Simulation summary

Ca$_2$AlNbO$_6$ (space group I4/m, No. 87), fixed Sr$_2$AlNbO$_6$ cell
functional: optPBE-vdW
remark: without LO-TO splitting
top optical phonon: 764 cm-1

Nb$_2$VMn$_3$ (space group P4/mmm, No. 123), biaxial ε$_∥$ = +3%, (110) plane
functional: MACE-MPA-0 (machine-learned potential)
remark: without LO-TO splitting
top optical phonon: 259 cm-1

Ga$_5$AlP$_2$Sb$_4$ (space group P3m1, No. 156)
functional: HSE06
remark: without LO-TO splitting
top optical phonon: 360 cm-1

zincblende magnesium selenide, biaxial ε$_∥$ = -1.2%, (111) plane
functional: r2SCAN+D3(BJ)
remark: without LO-TO splitting
top optical phonon: 286 cm-1

Cs$_2$Cd$_2$SnTe$_4$ (space group C2/m, No. 12), -3% [100] uniaxial strain
functional: PBEsol
remark: without LO-TO splitting
top optical phonon: 160 cm-1

In$_3$Al$_2$NP$_4$ (space group Imm2, No. 44)
functional: SevenNet-l3i5 (machine-learned potential)
remark: without LO-TO splitting
top optical phonon: 654 cm-1

Cd$_2$GeSiN$_4$ (space group I$\bar{4}$, No. 82), fixed Zn$_2$GeSiN$_4$ cell
functional: r²SCAN
remark: without LO-TO splitting
top optical phonon: 1012 cm-1

MgAgP (space group P4/nmm)
functional: r²SCAN
remark: without LO-TO splitting
top optical phonon: 328 cm-1